Formula & Space group & Case & Method & Result \\
\hline
orthorhombic HgAsP & Pmma, #51 & 1:1 superlattice & PBEsol & theoretical density 7.672 g/cc; average nearest-neighbor distance 2.616 Å; unit cell dimension a 12.95 Å; cell parameter along the b axis 3.449 Å; unit cell dimension c 5.941 Å; mean separation ⟨d⟩ between phosphorus and its 3 closest neighbors 2.333 Å \\
orthorhombic NiMnSeS & Pmm2, #25 & 3:3 superlattice & r2SCAN+rVV10 & theoretical density 5.449 g/cc; average nearest-neighbor distance 2.232 Å; unit cell dimension a 3.602 Å; cell parameter along the b axis 3.610 Å; unit cell dimension c 15.79 Å; mean separation ⟨d⟩ between sulfur and its 4 closest neighbors 2.182 Å \\
RuSiTe4 & Pca21 & 2 + 2 superlattice & r2SCAN & theoretical density 7.121 g/cc; average nearest-neighbor distance 2.712 Å; unit cell dimension a 6.537 Å; cell parameter along the b axis 13.93 Å; unit cell dimension c 6.554 Å; mean separation ⟨d⟩ between silicon and its 6 closest neighbors 2.882 Å \\
monoclinic Pb$_2$AuPdY$_4$ & Pm, #6 & 1:1 superlattice & r2SCAN & theoretical density 8.500 g/cc; average nearest-neighbor distance 3.002 Å; unit cell dimension a 6.130 Å; cell parameter along the b axis 4.487 Å; unit cell dimension c 8.144 Å; lattice parameter β (conventional cell) 110.6 degrees \\
monoclinic In$_2$SeS & P2/m, #10 & 1:1 superlattice & r2SCAN & theoretical density 5.375 g/cc; average nearest-neighbor distance 2.571 Å; unit cell dimension a 4.795 Å; cell parameter along the b axis 4.048 Å; unit cell dimension c 10.85 Å; lattice parameter β (conventional cell) 91.10 degrees \\
tetragonal AlReSi & P4/nmm, #129 & - & r2SCAN & theoretical density 9.884 g/cc; average nearest-neighbor distance 2.564 Å; unit cell dimension a 3.175 Å; unit cell dimension c 8.042 Å; mean separation ⟨d⟩ between aluminum and its 14 closest neighbors 2.823 Å \\
orthorhombic Cu$_2$Ir$_2$RuAgNb$_2$ & Pmmm, #47 & 2:2 superlattice & r2SCAN & theoretical density 12.83 g/cc; average nearest-neighbor distance 2.651 Å; unit cell dimension a 3.662 Å; cell parameter along the b axis 4.089 Å; unit cell dimension c 15.67 Å; mean separation ⟨d⟩ between ruthenium and its 12 closest neighbors 2.755 Å \\
triclinic AsPTe$_2$S$_4$ & P1, #1 & 1:1 superlattice & PBEsol & theoretical density 3.617 g/cc; average nearest-neighbor distance 2.242 Å; unit cell dimension a 4.762 Å; cell parameter along the b axis 5.891 Å; unit cell dimension c 8.527 Å; mean separation ⟨d⟩ between arsenic and its 3 closest neighbors 2.295 Å \\
trigonal HgCdTe$_2$ & P3m1, #156 & 2:2 superlattice & r2SCAN & theoretical density 6.654 g/cc; average nearest-neighbor distance 2.843 Å; unit cell dimension a 4.639 Å; unit cell dimension c 15.22 Å; mean separation ⟨d⟩ between cadmium and its 4 closest neighbors 2.843 Å; mean separation ⟨d⟩ between mercury and its 4 closest neighbors 2.847 Å \\
monoclinic RhNiTa$_2$ & P2/m, #10 & 2:2 superlattice & r2SCAN & theoretical density 14.53 g/cc; average nearest-neighbor distance 2.658 Å; unit cell dimension a 4.761 Å; cell parameter along the b axis 2.793 Å; unit cell dimension c 8.999 Å; lattice parameter β (conventional cell) 90.01 degrees \\
orthorhombic Ni$_2$Rh$_4$WTa & Amm2, #38 & 3:3 superlattice & r2SCAN & theoretical density 13.73 g/cc; average nearest-neighbor distance 2.616 Å; unit cell dimension a 12.87 Å; cell parameter along the b axis 5.412 Å; unit cell dimension c 9.315 Å; mean separation ⟨d⟩ between tantalum and its 12 closest neighbors 2.691 Å \\
tetragonal RuSi$_2$ & P4/mmm, #123 & - & r2SCAN & theoretical density 6.088 g/cc; average nearest-neighbor distance 2.377 Å; unit cell dimension a 2.863 Å; unit cell dimension c 5.233 Å; mean separation ⟨d⟩ between ruthenium and its 8 closest neighbors 2.495 Å \\
HfV2As & Cmcm & - & r2SCAN & theoretical density 9.326 g/cc; average nearest-neighbor distance 2.527 Å; unit cell dimension a 3.408 Å; cell parameter along the b axis 9.695 Å; unit cell dimension c 7.658 Å; mean separation ⟨d⟩ between arsenic and its 9 closest neighbors 2.559 Å \\
monoclinic GaAl$_2$WTiHf & Cm, #8 & 1:1 superlattice & r2SCAN & theoretical density 8.878 g/cc; average nearest-neighbor distance 2.730 Å; unit cell dimension a 8.924 Å; cell parameter along the b axis 5.191 Å; unit cell dimension c 5.237 Å; lattice parameter β (conventional cell) 124.6 degrees \\
tetragonal Ga$_2$In$_2$P$_2$AsSb & P$\bar{4}$, #81 & 2:2 superlattice & HSE06 & theoretical density 5.113 g/cc; average nearest-neighbor distance 2.492 Å; unit cell dimension a 5.879 Å; unit cell dimension c 11.79 Å; mean separation ⟨d⟩ between indium and its 4 closest neighbors 2.615 Å; mean separation ⟨d⟩ between gallium and its 4 closest neighbors 2.491 Å \\
Ca2Pb4Te3Se3 & Pmmm & 1 + 1 superlattice & HSE06 & theoretical density 6.730 g/cc; average nearest-neighbor distance 3.133 Å; unit cell dimension a 4.451 Å; cell parameter along the b axis 6.324 Å; unit cell dimension c 13.40 Å; mean separation ⟨d⟩ between tellurium and its 6 closest neighbors 3.156 Å \\
LaPdGaN & P4/nmm & - & r2SCAN & theoretical density 7.768 g/cc; average nearest-neighbor distance 2.189 Å; unit cell dimension a 3.930 Å; unit cell dimension c 9.110 Å; mean separation ⟨d⟩ between palladium and its 8 closest neighbors 2.634 Å \\
orthorhombic LaCeAu$_2$Sb$_2$Bi$_2$ & Pmm2, #25 & 1:1 superlattice & PBEsol & theoretical density 10.91 g/cc; average nearest-neighbor distance 3.055 Å; unit cell dimension a 4.521 Å; cell parameter along the b axis 4.522 Å; unit cell dimension c 9.934 Å; mean separation ⟨d⟩ between lanthanum and its 12 closest neighbors 3.365 Å \\
Ni3HgAlGa & Pmmm & 2 + 2 superlattice & r2SCAN & theoretical density 10.09 g/cc; average nearest-neighbor distance 2.501 Å; unit cell dimension a 2.928 Å; cell parameter along the b axis 9.218 Å; unit cell dimension c 11.55 Å; mean separation ⟨d⟩ between aluminum and its 8 closest neighbors 2.463 Å \\
trigonal LuYH$_2$ClI$_3$ & P3m1, #156 & 2:2 superlattice & HSE06+D3 & theoretical density 5.688 g/cc; average nearest-neighbor distance 2.622 Å; unit cell dimension a 3.887 Å; unit cell dimension c 30.43 Å; mean separation ⟨d⟩ between yttrium and its 3 closest neighbors 2.245 Å; mean separation ⟨d⟩ between lutetium and its 3 closest neighbors 2.244 Å \\
MnCoFe2Al8 & P4/mmm & 1 + 1 superlattice & PBEsol & theoretical density 4.840 g/cc; average nearest-neighbor distance 2.479 Å; unit cell dimension a 2.994 Å; unit cell dimension c 16.90 Å; mean separation ⟨d⟩ between manganese and its 8 closest neighbors 2.489 Å; mean separation ⟨d⟩ between cobalt and its 8 closest neighbors 2.482 Å \\
tetragonal Ni$_3$W & P4/mmm, #123 & - & r2SCAN & theoretical density 12.62 g/cc; average nearest-neighbor distance 2.494 Å; unit cell dimension a 2.627 Å; unit cell dimension c 6.862 Å; mean separation ⟨d⟩ between tungsten and its 12 closest neighbors 2.611 Å \\
orthorhombic PtNiTa & Amm2, #38 & 1:1 superlattice & r2SCAN & theoretical density 16.29 g/cc; average nearest-neighbor distance 2.620 Å; unit cell dimension a 4.554 Å; cell parameter along the b axis 8.251 Å; unit cell dimension c 4.716 Å; mean separation ⟨d⟩ between platinum and its 12 closest neighbors 2.774 Å \\
orthorhombic MnCaO$_2$ & Pmmn, #59 & 2:2 superlattice & r2SCAN & theoretical density 4.273 g/cc; average nearest-neighbor distance 2.246 Å; unit cell dimension a 3.253 Å; cell parameter along the b axis 4.692 Å; unit cell dimension c 6.468 Å; mean separation ⟨d⟩ between calcium and its 6 closest neighbors 2.357 Å \\
tetragonal VTaZr$_2$N$_2$ & P4mm, #99 & - & r2SCAN & theoretical density 8.999 g/cc; average nearest-neighbor distance 2.130 Å; unit cell dimension a 3.287 Å; unit cell dimension c 7.554 Å; mean separation ⟨d⟩ between zirconium and its 5 closest neighbors 2.309 Å \\
triclinic Bi$_2$Ag$_2$Sr$_2$Se$_3$S$_3$ & P$\bar{1}$, #2 & 2:2 superlattice & HSE06 & theoretical density 6.041 g/cc; average nearest-neighbor distance 2.754 Å; unit cell dimension a 8.308 Å; cell parameter along the b axis 8.514 Å; unit cell dimension c 9.115 Å; mean separation ⟨d⟩ between selenium and its 5 closest neighbors 2.971 Å \\
tetragonal Au$_2$NiRu & P4mm, #99 & - & PBEsol & theoretical density 15.91 g/cc; average nearest-neighbor distance 2.598 Å; unit cell dimension a 2.728 Å; unit cell dimension c 7.763 Å; mean separation ⟨d⟩ between ruthenium and its 12 closest neighbors 2.682 Å \\
rhombohedral GaAlZnCoSc$_4$ & R$\bar{3}$m, #166 & 2:2 superlattice & PBEsol & theoretical density 4.762 g/cc; average nearest-neighbor distance 2.773 Å; unit cell dimension a 4.631 Å; unit cell dimension c 45.15 Å; mean separation ⟨d⟩ between gallium and its 14 closest neighbors 3.020 Å; mean separation ⟨d⟩ between aluminum and its 14 closest neighbors 3.020 Å \\
cubic V$_4$NbTa & F$\bar{4}$3m, #216 & - & r2SCAN & theoretical density 8.796 g/cc; average nearest-neighbor distance 2.661 Å; unit cell dimension a 7.118 Å; mean separation ⟨d⟩ between vanadium and its 6 closest neighbors 2.517 Å \\
Hf2ZrScNb4 & Cmm2 & 2 + 2 superlattice & r2SCAN & theoretical density 8.793 g/cc; average nearest-neighbor distance 2.794 Å; unit cell dimension a 3.376 Å; cell parameter along the b axis 5.055 Å; unit cell dimension c 38.28 Å; mean separation ⟨d⟩ between zirconium and its 14 closest neighbors 3.253 Å \\
hexagonal CdSnTe$_2$ & P6$_3$mc, #186 & - & r2SCAN+rVV10 & theoretical density 5.524 g/cc; average nearest-neighbor distance 2.836 Å; unit cell dimension a 4.429 Å; mean separation ⟨d⟩ between cadmium and its 4 closest neighbors 2.780 Å \\
tetragonal CdMgTeSe & P4/mmm, #123 & 3:3 superlattice & r2SCAN & theoretical density 5.748 g/cc; average nearest-neighbor distance 2.790 Å; unit cell dimension a 4.118 Å; unit cell dimension c 17.54 Å; mean separation ⟨d⟩ between tellurium and its 6 closest neighbors 2.985 Å; mean separation ⟨d⟩ between selenium and its 6 closest neighbors 2.850 Å \\